formula & symmetry & case & method & remark & result & measured \\
\hline
Zn$_{2}$TaN$_{3}$ & Cmc2$_{1}$ & - & the study of doping limits (r2SCAN, against HSE06's band edges) & - & E$_{F}$ − E$_{V}$ at the p-type doping limit 1.26 eV; n-type doping limit below the conduction band minimum 0.30 eV; doping limit (lesser of n-type and p-type) 0.30 eV & - \\
TiO2 & P-1 & - & r2SCAN meta-GGA & - & mass per unit volume 3.83 g cm⁻³; energy relative to the most stable decomposition products 84 meV per atom; cohesive energy E$_{c}$ 6.70 eV/atom & TiO2 (phase not stated): cohesive energy = 1913 kJ/mol (standard enthalpy of atomisation at 298 K); TiO2 (tetragonal): density = 4.25 g/cm³ (theoretical (fully dense)) \\
Hf$_{5}$Pt$_{2}$Cu$_{3}$In$_{3}$Sn$_{2}$ & Cm & neutral vacant Cu site & r2SCAN meta-GGA & - & change in total cell magnetization due to one vacancy 0.00 μ_B & - \\
strontium orthogermanate & Pnma & element: O, temperature: 1200, vacancies: 2 & PET-MAD corrected by r2SCAN, by classical dynamics & an upper limit & log10 of the O tracer diffusion coefficient (or its upper bound) at 1200 K with 2% O vacancies, from MD with a DFT-corrected potential -7.74 cm²/s; log O-ion conductivity (or upper bound) at 1200 K with 2% O vacancies -2.29 log₁₀ of S/cm & - \\
TaNbSnC & P$\bar{3}$m1 & - & r2SCAN meta-GGA & - & cell volume per atom 16.9 Å³ per atom & - \\
KCu$_{2}$AsSe$_{4}$ & I$\bar{4}$2m & - & a learned potential, on slabs that it relaxed and DFT didn't & - & average surface energy of the equilibrium crystal shape from slabs relaxed with a machine-learned potential rather than DFT 0.24 J m-2; surface area share of the dominant form in the equilibrium morphology (slabs relaxed by ML potential, not DFT) 49 %; equilibrium morphology flatness from MLFF-optimised slabs without DFT re-optimisation 1; Wulff shape elongation (MLIP-relaxed slabs, no DFT relaxation) 1.34; sphericity Ψ of the Wulff construction from slabs optimized with a machine-learned interatomic potential and not with DFT 0.88 & - \\
Ba3Sc2Cu6In2O5 & Pmm2 & - & r2SCAN meta-GGA & - & calculated VBM–CBM gap 0.00 eV & - \\
GaAl3Sb3As & Pmn21 & - & r2SCAN+rVV10 & - & cell volume per atom 27.3 Å³ per atom & - \\
Fe$_{2}$Pd$_{5}$Pt$_{2}$ & C2/m & - & r2SCAN meta-GGA & - & largest site-resolved magnetic moment 3.52 μ_B; magnetization 0.83 T; absolute value of the spin polarization at E$_{F}$ 43 %; ferromagnetic stabilization energy relative to the lowest competing magnetic order 63 meV per magnetic atom & - \\
InGa$_{3}$Se$_{5}$ & P1 & - & the study of doping limits (r2SCAN+rVV10, against HSE06's band edges) & - & E$_{F}$ − E$_{V}$ at the p-type doping limit 0.57 eV; n-type doping limit below the conduction band minimum 1.31 eV; doping limit (lesser of n-type and p-type) 0.57 eV & - \\
HgTe$_{2}$ & P3$_{2}$21 & - & r2SCAN+rVV10 & - & enthalpy of formation -0.07 eV/atom & - \\
In$_{32}$Sn$_{7}$TeS$_{32}$ & R3 & - & HSEsol & - & calculated smallest direct gap 0.76 eV; calculated band gap including spin-orbit coupling 0.68 eV; mass per unit volume 4.94 g cm⁻³; energy relative to the most stable decomposition products 24 meV per atom & - \\